Computed values

- cubic Ba₂RhNbO₆ in Fm3̄m: PET-OMAD-S (machine-learned potential) compression modulus 172 GPa
- tetragonal Nb₆Mn₄AgPd in I4/mmm: SevenNet-0 (machine-learned potential) compression modulus 184 GPa
- LaNiZnAl in R3m: PBEsol compression modulus 78 GPa
- monoclinic BeCdSn₂Sb₃As in Cm: MACE-MPA-0 (machine-learned potential) compression modulus 48 GPa
- monoclinic Sr₄Se₂BrCl₃ in Cm: PBEsol compression modulus 19 GPa
- orthorhombic LiSrP in Cmcm: PBEsol compression modulus 48 GPa
- tetragonal ZrPd₂Au in I4/mmm: EAM (force field) compression modulus 155 GPa
- Mo2RuAl in Immm: MACE-MPA-0 (machine-learned potential) compression modulus 266 GPa
- monoclinic Cd₄Se₂STe in Pm: Stillinger-Weber (force field) compression modulus 52 GPa
- tetragonal MnCo₅As in P4/mmm: MACE-MPA-0 (machine-learned potential) compression modulus 152 GPa
- monoclinic LuSc₃C₂Cl₄ in Pm: SevenNet-l3i5+D3(BJ) (machine-learned potential) compression modulus 37 GPa
- tetragonal SrPtSn₂Si in I4mm: HSE06 compression modulus 79 GPa
- cubic Mg₃GaN in Pm3̄m: PBEsol compression modulus 77 GPa
- monoclinic Zr₂Co₂FeNi in C2/m: PBEsol compression modulus 186 GPa
- Sr2Co6AlGa3 in P-6m2: SevenNet-0 (machine-learned potential) compression modulus 111 GPa
- cubic LiZrPtIn in F4̄3m: PET-OMat-S (machine-learned potential) compression modulus 120 GPa
- Rb2HgSe2 in I4/mmm: PBEsol compression modulus 13 GPa
- monoclinic MgCuInTeS₂ in Cm: PBEsol compression modulus 59 GPa
- tetragonal Cd₃WN₄ in I4̄2m: PBEsol compression modulus 130 GPa
- Ti6PtPd in Pm-3: EAM (force field) compression modulus 128 GPa
- tetragonal Ta₂MoPd in P4/mmm: EAM (force field) compression modulus 214 GPa
- antiperovskite La₃InN: PBEsol compression modulus 72 GPa
- cubic Sc₂IrAg in Fm3̄m: PBEsol compression modulus 135 GPa
- monoclinic NiSiS₃ in C2/m: rVV10 compression modulus 31 GPa